r2SCAN+rVV10 predicts that cubic BiNaS₂ in Fd-3m, no. 227 has a crystal density of 5.25 g/cm^3, a formation energy with respect to competing phases of -97 meV per atom and a cohesive energy of 3.35 eV/atom.